DFT results

α-AlF3(01-12) at the pentacoordinated surface site, reaction Al(CF3COO)* + 2 F* → Al vacancy + AlF2(CF3COO)(g) at a top Al atom (originally bonded to 5 F), in-plane supercell area: 1.92 nm2 by r2SCAN+rVV10 (remark: not checked against measurements) -> desorption energy of the etch product 6.52 eV
fluorinated monoclinic ZrO2(-111), with 18.0 F per nm², reaction ZrI4* → Zr vacancy + ZrI4(g) at a top Zr atom (originally bonded to 6 F; already out on the surface, 6.4 Å from its lattice site), in a rebuilt form of the surface, 1.33 nm² cell by RPBE//r2SCAN+rVV10 (remark: not checked against measurements; a state may be metastable; includes a rearrangement of the surface; the surface has many rebuilt forms, and lower ones may exist; the surface is metastable, as it has a lower form) -> desorption energy of the etch product -0.05 eV